CuAu-type In0.5Ga0.5As, Li_i^0 center, 32-atom supercell, referenced to the pure elements | DFT-PBE | ΔE_f -0.16 eV
GeSi5N8 (I-4), neutral Ge-on-Si antisite (site 1 of 2), 28-atom cell, from the pure elements | DFT-r2SCAN (remark: doubtful: it includes the strain energy of another functional's geometry) | ΔE_f 2.68 eV
(11-20) CaGa2Sb2 surface (R-3m), 4.4 Å thick | DFT (LDA) | calculated direct gap E_g,dir 0.893 eV
lead sulfide, (110) film, approx. thickness 8 Å, Ge instead of the outermost Pb | DFT-HSE06 | valence band maximum below the vacuum level 5.81 eV
ordered Ga0.5Al0.5Sb (Cm) | DFT-PBE | V/N 30.1 Å³/atom
MnNiCo2Pd12 (I4/mmm) | DFT-r2SCAN | magnetic moment per atom 0.80 μB per atom
rhombohedral BiFeO3 (R3c) | DFT-PBEsol | calculated widest gap in the density of states around E_F 0.847 eV | calculated energy separation between the highest filled and lowest empty states 0.847 eV
Zn6SSe5 (P1), V_Zn^0 center (site 4 of 6), 24-atom supercell, referenced to the pure elements | DFT (LDA) (remark: doubtful: it includes the strain energy of another functional's geometry) | ΔE_f 3.43 eV
(110) Li2MgTl surface (Fm-3m), 9.4 Å thick | DFT-PBEsol | average nearest-neighbour interatomic distance 2.944 Å | vertical distance between the film's topmost and bottommost nuclei 8.329 Å | shortest interatomic distance d_min 2.902 Å
Al5InGa2P6As2 (P1) | DFT-r2SCAN | a-axis lattice constant 7.569 Å | b-axis lattice constant 7.573 Å | unit cell dimension c 7.864 Å
Ti6BSi2 (P-62m) | PW91 | electronic DOS in a window of about ±0.4 eV centered on the Fermi energy 0.730 states/eV per atom
ordered Mg0.5Zn0.5O (Cmmm), V_Zn^0 center, 32-atom supercell, referenced to the pure elements | SevenNet-0 (machine-learned potential) | ΔE_f 5.29 eV
InGaPAs (P3m1) | DFT-PBEsol | a-axis lattice constant 4.057 Å | unit cell dimension c 13.48 Å
(11-20) cadmium silicon phosphide surface (R3m), 5.9 Å thick | revPBE | electronic DOS in a window of about ±0.2 eV centered on the Fermi energy 0.474 states/eV per atom
ordered CuI0.75Br0.25 (P-43m) | DFT-PBEsol | formation energy from the elements -0.28 eV atom⁻¹
yttrium monobromide (P-3m1) | rVV10 | formation energy from the elements -1.38 eV atom⁻¹